First-principles data

## Bi₂EuO₄Cl (space group P4/mmm, #123)
r²SCAN results
magnetic moment: 0.00 μB/atom

## V₂GaO₅ (space group P1̄, #2)
r2SCAN+U results
magnetic moment: 0.00 μB/atom

## PuBi2 (space group Cmcm)
r2SCAN+rVV10 results
magnetic moment: 0.00 μB/atom

## Pd₄Sr₅ (space group C2/m, #12)
r²SCAN results
magnetic moment: 0.03 μB/atom

## Y₄CBiSb (space group Cmcm, #63)
r2SCAN+rVV10 results
magnetic moment: 0.15 μB/atom

## Y2ScAl2 (space group Immm)
r²SCAN results
magnetic moment: 0.21 μB/atom

## PtY₂Ca (space group Cmcm, #63)
r²SCAN results
magnetic moment: 0.28 μB/atom

## Eu2MgMoO6 (space group C2/m)
r²SCAN results
magnetic moment: 1.40 μB/atom